Computed values

rhombohedral ordered ZnSe$_{0.2}$Te$_{0.8}$ [R3m, #160] / LDA / electron effective mass 0.10 m_e
orthorhombic ordered Mg$_{0.875}$Zn$_{0.125}$O [Cmmm, #65], uniaxial strain ε = -1.5% along [100] / LDA / electron effective mass 0.36 m_e
TaHfC2 [C2/m] / revPBE+SOC (remark: doubtful) / DOS near E$_F$ (about ±0.4 eV) 0.284 states/eV per atom
orthorhombic Mg$_3$PAs [Pmm2, #25], under biaxial strain of -3% in the (010) plane / LDA / elastic strain energy 14.39 meV/atom / mean in-plane stress σ$_∥$ (positive = tensile) -3.537 GPa
B3 HfN / LDA / DOS near E$_F$ (about ±0.2 eV) 0.320 states/eV per atom
hexagonal TiNb$_5$N$_6$ (titanium niobium nitride) [P$\bar{6}$m2, #187] / PET-MAD-S 1.6 (machine-learned potential) / G$_{VRH}$ 184.4 GPa / Hill-averaged Young's modulus 438.9 GPa / elastic stiffness constant C$_{11}$ 488.9 GPa / elastic stiffness constant C$_{12}$ 153.7 GPa / elastic stiffness constant C$_{13}$ 61.90 GPa / elastic stiffness constant C$_{33}$ 590.3 GPa
ordered HfS$_{0.5}$Se$_{1.5}$, 2D sheet, isotropic in-plane strain of +1.5% / GGA-PBE / theoretical min. direct gap 0.911 eV
VNbSe$_4$ (vanadium niobium selenide), 2D sheet / GGA-PBE (remark: doubtful) / conduction band minimum below the vacuum level 5.48 eV